DFT results

| crystal | space group | case | functional | result |
|---|---|---|---|---|
| Ge₄SeTe₃ | Cmmm | - | GGA-PBEsol | minimum optical phonon frequency ω_min at the Γ point (imaginary modes negative) -89.18 1/cm |
| SbB₃P₂As₂ | P3m1 | - | HSE06 hybrid DFT | minimum optical phonon frequency ω_min at the Γ point (imaginary modes negative) 47.94 1/cm |
| SrMg₂P₂ | I4/mmm | - | GGA-PBEsol | minimum optical phonon frequency ω_min at the Γ point (imaginary modes negative) 56.47 1/cm |
| Cs₂AuAlH₆ | Cm | at the lattice parameters of Cs₂AuGaH₆ | r2SCAN meta-GGA | minimum optical phonon frequency ω_min at the Γ point (imaginary modes negative) 35.75 1/cm |
| TiCu₂Al | Fm3̄m | uniaxial strain ε = +1.5% along [110] | r2SCAN meta-GGA | minimum optical phonon frequency ω_min at the Γ point (imaginary modes negative) 137.7 1/cm |
| Cu5Pd | R32 | - | SevenNet-l3i5 (machine-learned potential) | minimum optical phonon frequency ω_min at the Γ point (imaginary modes negative) 94.20 1/cm |
| Ba₂ZnO₂Br₂ | C2/m | - | HSE06 hybrid DFT | minimum optical phonon frequency ω_min at the Γ point (imaginary modes negative) 53.27 1/cm |
| MgSc₂O₄ | Imma | - | r2SCAN meta-GGA | minimum optical phonon frequency ω_min at the Γ point (imaginary modes negative) 167.4 1/cm; lattice thermal conductivity at 300 K, averaged over x, y and z 17.95 W/(m·K); isotropic average of the lattice thermal conductivity tensor at 300 K in the absence of isotopic disorder 18.05 W/(m·K) |